DFT results

crystal & symmetry & system & method & result \\
\hline
indium aluminum arsenide (In$_2$AlAs$_3$) & I4/mmm, no. 139 & at the lattice parameters of In$_2$GaAs$_3$ & HSE06 hybrid DFT & DOS within ~0.2 eV of E$_F$ 0.431 states/eV per atom \\
CrPd$_2$Cu$_6$ intermetallic & C2/m, no. 12 & - & MACE-MPA-0 (machine-learned potential) & lowest Γ-point phonon frequency excluding acoustic modes (imaginary reported as negative) 108.9 1/cm \\